DFT results

## SnAu2Sr2 (Immm)
r²SCAN+rVV10 results
shear modulus: 24 GPa
Young's modulus of elasticity: 64 GPa